DFT results

Ba2SnO4 (001) (I4/mmm)/Al2O3 (100) (C2/m) heterostructure / r2SCAN+rVV10 with HSE06 band edges / valence band offset ΔEv (positive if lower in Al2O3): 0.52 eV / conduction band offset ΔEc (positive if lower in Al2O3): -1.70 eV
Fm-3m CaS(100) on I41/a SrWO4(001) / r2SCAN+rVV10 with HSE06 band edges / valence band offset ΔEv (positive if lower in SrWO4): 3.09 eV / conduction band offset ΔEc (positive if lower in SrWO4): 0.53 eV